Simulation summary

| compound | symmetry | system | method | remark | result | observed |
|---|---|---|---|---|---|---|
| SiTeS | I212121 | - | PBEsol | - | average electron effective mass 0.40 m_e | - |
| SrAg2 | C2/m | - | PBEsol | - | DOS near EF (about ±0.4 eV) 0.379 states/eV per atom; largest normal-mode wavenumber at the simulation cell's Brillouin-zone center 143.1 cm⁻¹ | - |
| cubic Tl₂PtCl₆ | No. 225 | - | PBEsol | - | formation enthalpy -0.83 eV per atom | - |
| cubic TaRuBi | No. 216 | - | PBEsol | - | cell volume per atom 20.2 A^3/atom | - |
| tetragonal MoRu₄Al₃ | No. 123 | - | SCAN | - | formation enthalpy -0.75 eV per atom | - |
| rhombohedral La₂O₃ | No. 167 | - | HSE06 | doubtful: it includes the strain energy of another functional's geometry | formation enthalpy -3.55 eV per atom | La2O3 (hexagonal, P-3m1): formation enthalpy -428.7 kcal/mol (298.15 K) |
| tetragonal Ba₂IrZnN | No. 123 | - | MACE-MPA-0 (machine-learned potential) | - | GH 18.18 GPa; Hill-averaged Young's modulus 47.54 GPa; stiffness matrix element C11 59.58 GPa; stiffness matrix element C12 13.92 GPa; stiffness matrix element C13 23.27 GPa; stiffness matrix element C33 179.5 GPa | - |
| triclinic Ag₂InAlS₂Se₂ | No. 1 | - | HSE06 | - | lattice parameter a 5.958 Å; lattice parameter b 5.961 Å; unit-cell edge length c 6.929 Å; volumetric mass density 4.869 g/cm^3; mean nearest-neighbour (NN) spacing 2.401 Å | - |
| LaMgZn2 | Amm2 | - | r2SCAN+SOC | - | formation enthalpy -0.22 eV per atom | - |
| monoclinic MgSn₂HgTe₄ | No. 10 | - | PBEsol | - | formation enthalpy -0.35 eV per atom | - |
| cubic Be₄Se₃O | No. 215 | [110] axis strained uniaxially by -1% | LDA | - | cell volume per atom 13.4 A^3/atom | - |
| monoclinic K₃RbGe₂As₄ | No. 8 | under uniaxial strain of +2% in the [100] direction, other dimensions fixed | r2SCAN | - | theoretical bandgap 1.13 eV | - |